Calculated properties

## Ba2MgCd3As4 (P-4m2), carriers: both
HSE06 results
minimum vertical separation between the two highest valence bands near the VBM (HSE06): 0.57 eV
electron–hole directional contrast (HSE06): 74.8
average effective mass of the heavier carrier (HSE06): 0.32 m_e

## Ba3MgCd5As6 (I-4m2), carriers: both
HSE06 results
minimum vertical separation between the two highest valence bands near the VBM (HSE06): 0.60 eV
electron–hole directional contrast (HSE06): 100.0
average effective mass of the heavier carrier (HSE06): 0.31 m_e